DFT results

Crystal	Space group	System	Functional	Result
(0001)-oriented ilmenite-type CuO3V surface	R-3, no. 148	on: cation	r²SCAN	adsorption energy E_ads of H2O on a surface metal or metalloid cation -0.68 eV; adsorption energy E_ads of NH3 on a surface metal or metalloid cation -1.01 eV; adsorption energy difference (H2O minus NH3) at a metal or metalloid cation site 0.33 eV
intermetallic MgPd2In	I4/mmm, no. 139	-	r²SCAN	volume per atom 16.6 Å³/atom
HfTe2 (hafnium telluride)	Fd-3m, no. 227	-	optB86b-vdW	D_calc 7.87 g/cm^3; ΔE vs. competing phases 27 meV per atom; DOS at the Fermi level 0.13 per eV per atom
NiSi2 (nickel silicide)	Fm-3m, no. 225	single tin impurity atom	r²SCAN	heat of solution of tin on the silicon sublattice 1.30 eV; heat of solution of tin on the silicon sublattice at the solubility limit 1.30 eV; ΔV per Sn-for-Si substitution 11.3 Å³